Calculated properties

We ran r2SCAN on IrAl3 (space group P63/mmc) (Na3As-type structure, in tension along [2-1-10], other stresses relaxed) (remark: past the first instability in r2SCAN) and found that its transverse strain (perpendicular to the load and to [0001], at 5% tensile strain) is -2.5 %, its transverse strain (perpendicular to the load and to [0001], at 7.5% tensile strain) is -3.2 %, its transverse strain (perpendicular to the load and to [0001], at 10% tensile strain) is -3.8 %, its transverse strain (perpendicular to the load and to [0001], at 12.5% tensile strain) is -4.2 %, its transverse strain (perpendicular to the load and to [0001], at 15% tensile strain) is -4.7 % and its transverse strain (perpendicular to the load and to [0001], at 17.5% tensile strain) is -5.0 %.
We ran RPBE on rescaled r2SCAN geometries on an additional N atom in a-Ti35Al15N50 (no ZPVE, mean of per-cell values) (remark: not checked against measurements; a learned potential made the glass) and found that its solution energy at the most stable site (per atom, from N2 gas) is -1.50 eV.
We ran r2SCAN ΔSCF on r2SCAN+rVV10 geometries on a Si atom (in C2H6ClSi; bonded to 2 C and Cl, and to C of the surface) of reacted SiMe3Cl (split into C2H6ClSi (on C and Si) and CH3 (on Si)) on bare 4H-SiC(11-20) (coverage 0.93 per nm²) (remark: its lab check passed, but had no case like this; other products may be lower) and found that its core-level Si 2p3/2 binding energy (from the vacuum level of the adsorbate-free surface, calibrated to one measured line) is 107.06 eV, its core-level Si 2p3/2 binding-energy shift (relative to the substrate's own line) is 1.53 eV, its initial-state part of the Si 2p3/2 shift (relative to the substrate's own line) is 0.99 eV and its final-state (screening) part of the Si 2p3/2 shift (relative to the substrate's own line) is 0.54 eV.
When the band of the Si-C stretch of CH3 bonded to Si (mixed with the wag of SiH2 bonded to C and Si; one mode per cell) at the reacting site after the step SiH3CH3(g) → SiH2CH3* + H* (at an adatom and the nearest rest atom (bare Si and bare Si)) on clean, adatom-reconstructed silicon(111)-2×2 surface (A_cell = 1.5 nm²) is calculated with r2SCAN+rVV10 (remark: the product may have lower forms), the share of the named motion in the band is 74 %.
We ran r2SCAN on Ag_i migration in rhombohedral perovskite AlLaO3 (path: the lowest for long-range travel, charge +2) (remark: rough, as the host's stress is far from linear; depends on the cell's size; not checked against measurements) and found that its migration volume (positive if pressure raises the barrier) is 4.9 Å³.
When Mg-Si co-doped h-BN-like AlN (16.7% Mg, 16.7% Si of cation sites), constrained to be planar (Al32Mg8Si8N48 SQS supercell, one configuration, coherent with wurtzite (0001) at -2% biaxial strain) is calculated with LDA (remark: not checked against measurements), the energy relative to the wurtzite film is 554.8 meV per formula unit.
We ran PBE0-D3(BJ) on r2SCAN+rVV10 geometries on one Kr atom in organosilicate glass (SiCOH) with one methyl group to each Si (modelled as Si22C22O33H66) (at one cell's lowest site, centred 2.84 Å from the nearest atom of the undisturbed glass, closest contact Kr to H 2.95 Å) (remark: not checked against measurements; the glass is a bond-switching model) and found that its solution energy (from the free gas, negative if bound) is -0.26 eV.
We ran ωB97M-V//ωB97X-D3(BJ) on gaseous ZrF4(AsH3) (name: (arsine)tetrafluorozirconium) (remark: not checked against measurements) and found that its adiabatic electron affinity (the anion is in loosely held pieces) is 0.45 eV and its anion vertical detachment energy (the anion is in loosely held pieces) is 2.01 eV.
When an O atom (neighbours Zn at 2.06 Å (which has 5 O), In at 2.10 Å (5 O), In at 2.17 Å (6 O), In at 2.19 Å (6 O)) in amorphous In-Ga-Zn-O (In:Ga:Zn = 10:1:1) (quenched structure 5, no defects, broadening of 1 eV, energy axis shifted so the ZnO peak matches experiment) is calculated with r2SCAN with a full core hole (remark: such values missed their lab check; a learned potential made the glass), the onset of the O K-edge absorption (where the cross-section reaches 0.25 Mb) is 531.67 eV, the centroid of the O K-edge absorption (over 528 to 548 eV) is 538.52 eV, the peak energy of the O K-edge absorption (1st of 3 peaks) is 533.7 eV, the peak energy of the O K-edge absorption (2nd of 3 peaks) is 538.2 eV and the peak energy of the O K-edge absorption (3rd of 3 peaks) is 541.5 eV.
We ran harmonic transition-state theory on r2SCAN+rVV10//rev-vdW-DF2 on the surface reaction SiH3N(CH3)2* → SiH2N(CH3)2* + H* on the silicon-terminated (111) face of C54-phase TiSi2 at an initial CH3CH(CH3)O coverage of 4.4 per nm² (lateral cell area: 1.36 nm²) (remark: the same calculation in rev-vdW-DF2 missed its lab check on clean surfaces' barriers; the layer has a lower arrangement that the search missed; the surface itself rearranges; counts from the reactant's rearranged layer; the top may be too high, as its layer is in a higher form than the reactant's; the search may have missed a lower arrangement of the layer; may be too fast, as any rise to the separated fragments isn't counted) and found that its log10 of the reaction probability per collision from the gas (300 °C, if the layer doesn't block it) is -17.1.
When an In atom (bonded to 6 O; 3.41 Å from the defect) at an O vacancy with one H 2.7 Å away (charge -1; as H on metal; the missing O was bonded to 1 Ga and 2 Zn; the metals nearest to the vacant site are Ga at 1.4 Å, Zn at 1.8 Å, Ga at 2.9 Å, Zn at 3.4 Å and Ga at 3.7 Å) in a-InGaZnO4 (low density, 5.53 g/cc) is calculated with r2SCAN (remark: such values missed their lab check, which had only other elements; a learned potential made the glass; metals trap two of the electrons, and in HSE06 such forms are almost never as stable as charge +1), the quadrupole coupling C_Q of ¹¹⁵In is 140 MHz and the field-gradient asymmetry η is 0.21.
When the reaction O-Hf(NEtMe)3* + H2S → O-Hf(NEtMe)2(SH)* + HNEtMe (co-reactant's ligand exchange; following O-H* + Hf(NEtMe)4 → O-Hf(NEtMe)3* + HNEtMe; the grafted Hf is bonded to one O and one OH of the surface) on hydroxylated (101) surface of α-cristobalite SiO2, 4.9 OH nm⁻², all single silanols (lateral cell area of 1.63 nm²) is calculated with HSE06-D3(BJ)//r2SCAN+rVV10 (remark: r2SCAN+rVV10 missed its lab check on barriers; a lower path may exist; the saddle may be that of another motion), the activation barrier (largest rise from a minimum to a saddle) is 0.41 eV, the transition-state energy (relative to the separated reactants) is -0.10 eV and the reverse barrier (largest rise from a minimum to a saddle) is 0.66 eV.
We ran r2SCAN-D4/SMD//B3LYP-D4 on the aqueous In(OH)2(H2O)-AsH2 + OH⁻ reaction (In–As cleavage, InAs cluster model) (1 extra explicit H2O, 1 M etchant, hydrolysis) (remark: this method missed its lab check; includes the metal's uptake of water; the metal may hold too few waters; with so few waters the separated reactants lie too high, so the etchant seems too reactive) and found that its Gibbs energy of the reactant complex relative to the separated reactants (25 °C) is -56.2 kJ/mol, its Gibbs energy of the first transition state relative to the separated reactants (In-As breaks, 25 °C) is 48.6 kJ/mol, its Gibbs energy of the intermediate relative to the separated reactants (with the bond broken and no new group other than water on the metal, 25 °C) is 41.2 kJ/mol, its Gibbs energy of the second transition state relative to the separated reactants (H transfer, 25 °C) is 41.9 kJ/mol and its Gibbs energy of the product complex relative to the separated reactants (25 °C) is -5.8 kJ/mol.
When the reaction Ni(EtCp)2(g) + SiH3Cl(g) → NiSi(s) + 2 cyclo[C(CHCH3)CHCHCHCH](g) + 2 H2(g) + HCl(g) is calculated with ωB97M(2) with measured sublimation enthalpies and rev-vdW-DF2's formation energy of the solid (remark: the same calculation in ωB97M-V missed its lab check), the reaction enthalpy at 298 K is 2.03 eV.
When a single Zn adatom on bare β-Si3N4(0001) (unreacted with the surface) is calculated with r2SCAN+rVV10 (remark: this method missed its lab check; the intact adatom is only metastable; the surface is metastable, as it has a lower form), the binding energy against the free atom (positive if bound) is 1.89 eV.
We ran r2SCAN with semicore states on a Ga atom (bonded to 4 O at 1.79 to 1.92 Å) in amorphous In-Ga oxide (In:Ga = 1:5) (defect-free, quenched sample 3) (remark: such values missed their lab check; a learned potential made the glass) and found that its quadrupole coupling C_Q of ⁷¹Ga is 15.8 MHz.
We ran RPBE//rev-vdW-DF2 on H2O* → OH* + H* on Mo(110) precovered with 8.9 Cl/nm² (lateral cell area: 1.12 nm²) (remark: the layer rearranges into a higher form than its reference, and a lower one may exist; the barrier may be too high, as the path starts above the reactants' lowest state) and found that its reverse activation barrier from the separately adsorbed products is 1.65 eV.
We ran r2SCAN+rVV10 on an unsupported 6-cation-layer HfO2 (001) slab cleaved from the monoclinic P21/c phase (2×1 supercell, non-passivated, 1 Ba_Hf and 1 V_O in each 53 Å² cell, dopants placed in the outermost cation layer) (remark: not checked against measurements; includes a lasting rearrangement of the host) and found that its mean effective coordination number of Ba is 4.0, its mean bond length of Ba is 2.587 Å, its mean Bader charge of Ba is 1.60 e, its shortest distance from Ba to O vacancy is 2.50 Å and its mean change in the bond vectors far from the dopants is 0.02 Å.
We ran PBEsol on rescaled r2SCAN geometries on the substitutional-interstitial Mn-O pair (Mn on the Cu site) in Cu (space group Fm-3m, #225) (supercell, N_sites = 108) (remark: not checked against measurements; only an order of magnitude, with no vibrational entropy) and found that its log10 of the equilibrium pairing constant (the pairs' concentration over the product of the lone atoms', all per host atom, in dilute solution at 100 °C) is 7.9 and its log10 of the equilibrium pairing constant (the pairs' concentration over the product of the lone atoms', all per host atom, in dilute solution at 400 °C) is 4.8.
We ran r2SCAN molecular dynamics on the recoil ejection of F from the surface of initially bare diamond(100), with symmetric dimers (2×1), then modified (added F: 2.0 per nm²) (single trajectory, topmost F bonded to 1 surface C atom and given 5.804 eV of kinetic energy along the outward normal, 1.01 nm² supercell, T = 0 K) and found that its magnetic moment within the F's atomic spheres (at 7.44 fs) is 0.00 μB, its magnetic moment within the F's atomic spheres (at 17.06 fs) is 0.00 μB, its magnetic moment within the F's atomic spheres (at 30.3 fs) is 0.46 μB and its magnetic moment within the F's atomic spheres (at 45.85 fs) is 0.54 μB.
When an O vacancy near the interface of amorphous Al2O3 on amorphous SiO2 (6.1 Å into the amorphous SiO2 from interface 1, total charge +1, reaction: among the atoms of Si-H-Si, a step that breaks Si-H and forms O-H) is calculated with HISS + transition-state theory with a kT/h prefactor (remark: one path at one site in one model; a more direct path may be much lower; may include a change elsewhere in the stack; more than one step, with one saddle converged; a lower spin state wasn't relaxed; not checked against measurements), the log10 of the zero-point-corrected forward rate per second (at 125 °C) is -31.8, the log10 of the zero-point-corrected forward rate per second (at 400 °C) is -13.3, the log10 of the zero-point-corrected reverse rate per second (at 125 °C) is -0.2 and the log10 of the zero-point-corrected reverse rate per second (at 400 °C) is 5.4.
When a surface Al atom (bonded to 11 Al, and to Zn of the adsorbate; 2.3 Å below the adsorbate-free surface's top heavy atom; one of 2 alike) beside the adsorbed product of the step ZnEt* → Zn* + Et* (earlier: ZnEt2 dissociates at its bond to Et) on clean Al(111) (θ = 0.91 nm⁻²) is calculated with r2SCAN on r2SCAN+rVV10 geometries (remark: the product may have lower forms), the Bader charge of Al (ground state) is 0.10 e and the Bader charge of Al (with the core hole, counting its charge) is -1.56 e.
We ran harmonic transition-state theory on rev-vdW-DF2 on the surface step Ir(acac)3* → Ir(CH3C(O)CC(CH3)O)(acac)2* + H* on a slab of Ir(111) carrying 15.5 preadsorbed Zn atoms per nm² (1.61 nm² cell, acac: acetylacetonate) (remark: this method missed its lab check on clean surfaces' barriers; the barrier may be too high, as the path starts above the reactants' lowest state; may be too fast, as any rise to the separated fragments isn't counted) and found that its log10 of the forward rate constant in s⁻¹ (200 °C) is -13.9, its log10 of the forward rate constant in s⁻¹ (300 °C) is -9.6, its log10 of the forward rate constant in s⁻¹ (400 °C) is -6.6 and its log10 of the reaction probability per collision from the gas (300 °C) is -24.0.
When Ir interstitial in a-TiSi2O6 (q = +1, cell-to-cell mean) is calculated with PBEsol on r2SCAN geometries (remark: not checked against measurements; a learned potential made the glass; a lower path may be missing), the barrier to migrate 10 Å from its lowest site is 2.35 eV.
When the reaction O(g) → O(surface) on Ge(100)-(2×1), with one Cl on each dimer atom, after adsorbing 6.3 O per nm² (1.28 nm² cell) is calculated with r2SCAN+rVV10 (remark: this method missed its lab check on metals; a rebuilt layer, which a real surface needn't reach), the mean reaction energy (from zero up to this coverage) is -5.36 eV.
When an O atom (bonded to 3 In; 3.07 Å from the defect) at an O vacancy (charge +2; the missing O was bonded to 3 In and 1 Zn; nearest metals Zn at 2.1 Å, In at 2.4 Å, In at 2.5 Å, In at 3.0 Å and Zn at 3.7 Å) in amorphous In-Zn-O with In:Zn = 2:1 is calculated with HSE06 on r2SCAN geometries (remark: such values missed their lab check; a learned potential made the glass; includes a lasting rearrangement of the glass), the quadrupole coupling C_Q of ¹⁷O is 3.94 MHz.
We ran ωB97M-V/SMD//B3LYP-D4 on the second transition state in the aqueous oxidation of the Si-H bond of Si-H at a corner of a ten-atom cage cut from silicon and capped with H, as on a (111) face (a cluster model of silicon) by ClO⁻ (3 further explicit waters, etchant at 1 mol/L, multistep oxidation; at this point: H-O forms, Si-H breaks and O-Cl breaks) and found that its Si-H Wiberg bond order (bond to the leaving group) is 0.65, its intrinsic atomic orbital charge on the central Si is 0.40 e and its intrinsic atomic orbital charge on the leaving H is -0.09 e.
We ran r2SCAN on vacancy-mediated copper diffusion in Mo3Si (space group Pm-3n, #223) (substitutional on the Mo site, paired with V_Mo) (remark: not checked against measurements) and found that its solute-vacancy binding energy (positive if they attract) is 0.54 eV.
When an In atom (bonded to 6 O; 2.42 Å from the defect) at an O vacancy with one H 4.2 Å away (charge -1; as H on metal; the missing O was bonded to 1 In and 2 Ga; the metals nearest to the vacant site are Zn at 1.7 Å, In at 1.8 Å, In at 2.3 Å, In at 2.4 Å and Ga at 3.5 Å) in amorphous In-Ga-Zn-O (In:Ga:Zn = 4:1:1) is calculated with HSE06 on r2SCAN geometries (remark: such values missed their lab check, which had only other elements; a learned potential made the glass; metals trap two of the electrons, and in HSE06 such forms are almost never as stable as charge +1), the quadrupole coupling C_Q of ¹¹⁵In is 129 MHz.
When gaseous Ga2(C3H7S)6 in the saturated vapor over solid Ga2(C3H7S)6 (C3H7S has SMILES CC(C)[S-]) (molecular crystal, space group P-1, 1 formula unit per primitive cell, hypothetical, built from the Al analogue's crystal structure with Al swapped out, one ordered configuration of a disordered crystal) is calculated with r2SCAN-D4//rev-vdW-DF2 (remark: the same calculation in rev-vdW-DF2 missed its lab check on differences between like compounds; melting and decomposition are ignored; this method overstates metal-organics' vapor pressures, on average over tenfold), the mole fraction (at the temperature where the vapor pressure is 1 Torr) is 0.73.
We ran HSE06 on the sulfur-tin pair (S_O–Sn_Hf) in monoclinic HfO2 (space group P2_1/c, #14) (minimum-energy configuration at every charge state) (remark: not checked against measurements) and found that its change in formation energy at a hydrostatic volume change of -1.5% (charge 0) is 146 meV, its change in formation energy at a hydrostatic volume change of +1.5% (charge 0) is -171 meV, its change in formation energy at -2% biaxial strain in the (001) plane (charge 0) is 436 meV, its change in formation energy at +2% biaxial strain in the (001) plane (charge 0) is -424 meV, its change in formation energy at -1% strain under uniaxial stress along [100] (charge 0) is 32 meV and its change in formation energy at +1% strain under uniaxial stress along [100] (charge 0) is -38 meV.
When an antiparallel bilayer of MgBr2 on GaSe midway between AbbA BaC and AbbA CbA stacking (atomic planes listed from the bottom, A/B/C for anions, layers strained to share one in-plane unit cell) is calculated with rev-vdW-DF2 (remark: not checked against measurements; sensitive to the choice of valence shells), the energy relative to AbbA BaC stacking is 10.72 meV per unit cell and the interlayer spacing between the facing atomic planes is 3.373 Å.